First-principles data

Calculations on a Ge–Hf defect pair (Ge_Al–Hf_Al) in wurtzite AlN (charge +1, spin 1/2, about C1 symmetry, nucleus: N with 3 Al at 1.89 to 1.92 Å and 1 Ge at 1.91 Å, 1.91 Å from the atom with the most spin) with r2SCAN on HSE06 geometries (remark: this charge is never the stable one; in a test radical the isotropic part was over 25% off the all-electron value) yield an isotropic hyperfine parameter A_iso of ¹⁴N of 50.2 MHz and a dipolar hyperfine coupling T of ¹⁴N (A∥ = A_iso + 2T) of 4.89 MHz.